With MACE-MPA-0 (machine-learned potential), we obtain for alpha′-Ag₃In ((001) biaxial strain, ε = -0.5%) an E_strain of 0.167 meV/atom and an average in-plane stress (σxx + σyy)/2 (tensile > 0) of -0.284 GPa.

Calculations on V₃Cr (Fm-3m) with DFT-PBEsol yield a density of states within about 0.4 eV of the Fermi energy of 1.259 states/eV per atom and a frequency of the highest optical mode at Γ in the computed cell of 297.7 cm⁻¹.

With HSE06@PBE, we obtain for AlAs (F-43m) (constrained to the AlP lattice) a calculated bandgap of 1.91 eV. In the lab, unstrained AlAs (cubic, F-43m) shows a band gap of 2.16 eV (indirect).

With DFT-PBEsol, we obtain for fcc Ag ((001) biaxial strain, ε = -1%) a bulk resistivity at room temperature of 1.6 μΩ cm. Experiment gives unstrained Ag (fcc, Fm-3m) a resistivity of 1.63 μΩ cm.